Calculated properties

L12 AuAg3 (Pm-3m) by DFT-r2SCAN -> density of states within about 0.2 eV of the Fermi energy 0.287 states/eV per atom
rhombohedral Li2MgMnPd4 (R-3m), -3.6% biaxial strain in the (0001) plane, other dimensions held by DFT-PBEsol -> density of states within about 0.2 eV of the Fermi energy 0.246 states/eV per atom, spin polarization ratio near the Fermi energy -2.25 %, largest single-site spin moment (m_max) 3.715 μB, strain energy 33.80 meV atom⁻¹, average in-plane normal stress (+ tensile, − compressive) -11.56 GPa
AgScO2 (P4/mmm) by optB86b-vdW (remark: doubtful) -> density of states within about 0.2 eV of the Fermi energy 0.401 states/eV per atom
ScTaMgAs (Pmmn) by DFT-r2SCAN -> density of states within about 0.2 eV of the Fermi energy 0.609 states/eV per atom